First-principles data

Formula & Case & Theory & Result \\
\hline
SiH3(NMe2) adsorbed on bare Ir(111) & coverage 0.98 per nm², reacted: split into SiC2H6N (on Ir) and 3 × H (on Ir), 3 Si-H bonds opened & vdW-DF2 & shortest bond from adsorbate Si to surface Ir 2.35 Å \\
SiCl adspecies on the Si-terminated (011) surface of IrSi (cell axes b < a < c) & - & rev-vdW-DF2 & shortest Si–Ir bond length between adsorbate and surface 2.40 Å; shortest bond from adsorbate Si to surface Si 2.58 Å; Si–Cl bond distance in the adsorbate 2.07 Å \\